Na4SiGeO6 (Cm) was studied in DFT (PBE), where its calculated bandgap energy equals 3.28 eV.